Task: estimate the BEEF-vdW result for the (110) surface of VRh [P4/mmm] (3.8 Å film) (remark: doubtful: it includes the strain energy of another functional's geometry).
Answer: γ_surf 2.50 J m⁻²

Task: estimate the DFT-PBEsol result for the (11-20) surface of TaWCN [P-6m2] (4.4 Å film).
Answer: γ_surf 3.52 J m⁻²

Task: estimate the DFT-PBEsol result for the Hf4CoBi2(101) surface [I4/mcm, no. 140] (11.5 Å film).
Answer: γ_surf 1.68 J m⁻²

Q: What does MACE-MPA-0 (machine-learned potential) give for the TiAl(010) surface [Pmma, no. 51] (17.4 Å film)?
A: The γ_surf is 1.47 J m⁻².